DFT results

Ga3PAsSb [Imm2], +1.2% uniaxial strain along [001]; DFT-PBEsol (remark: doubtful: the gap is so narrow that the bands may be inverted); hole mass (harmonic mean over directions): 0.054 m_e
ordered W<sub>0.25</sub>Mo<sub>0.75</sub>Te<sub>2</sub> [P-6m2]; r2SCAN+rVV10 (remark: doubtful); hole mass (harmonic mean over directions): 1.450 m_e